DFT results

r2SCAN+rVV10 run on AlN₂Ti [P4/mmm] finished: modulus of rigidity = 206 GPa, modulus of elasticity in tension = 498 GPa [expt.: Ti0.5Al0.5N (alloy): Young's modulus 450 GPa (film, approximate, sputtered coating, residual stress -1.5 GPa)]
harmonic phonons in HSE06 (as a correction to r2SCAN's) run on TiMoRuTe [P4/nmm], element: Te finished: wavenumber of the lowest-lying q = 0 optical phonon at the HSE06 level (negative for an unstable mode) = 106 cm-1, highest Γ-point phonon frequency without LO-TO splitting (HSE06) = 296 cm-1, lowest phonon frequency at cell-doubling wavevectors (HSE06, negative if imaginary) = 73 cm-1, largest imaginary phonon frequency (HSE06, given as negative, 0 if none) = 0 cm-1, HSE06 maximum phonon frequency ω_max = 339 cm-1, average phonon frequency (HSE06) = 189 cm-1
PBEsol, with independent particles run on CaOs₄Y [P6₃mc], gap: HSE06 finished: absorber thickness for OD = 3 at λ = 193 nm = 52 nm, refractive index n of the film at 193 nm = 1.40, film k at 193 nm = 2.09
r2SCAN+rVV10 run on HgCd3Se4 [I-42m] finished: computed band gap Eg = 0.58 eV
r2SCAN+U run on Ca₂Fe₃O₉Y [P2₁/c] finished: average volume per atom = 10.9 Å3/atom
PBEsol run on O₁₃P₂W₃ [P-62m] finished: net spin moment = 0.00 μB per atom
r²SCAN run on ordered Cd₀.₈₇₅Zn₀.₁₂₅Te [F-43m] finished: ε∞ (r2SCAN) = 7.56
HSE06 run on In₆MoO₁₂ [R-3] finished: net spin moment = 0.00 μB per atom